DFT results

Crystal, Symmetry, Functional, Result
YAl3O6, No. 63, DFT-r2SCAN, theoretical density 4.04 g/cm^3; energy of cohesion 6.60 eV per atom
Y4BiPdSe3, R3m, r²SCAN+rVV10, "hyperbolic bandwidth 0.00 eV; metric chroma (C*) 4; CIE 1976 lightness (L*) 65; a* (+ red, − green) 0.00; b* color value (+ yellow, − blue) 4; minimum plasma energy over polarizations 2.14 eV"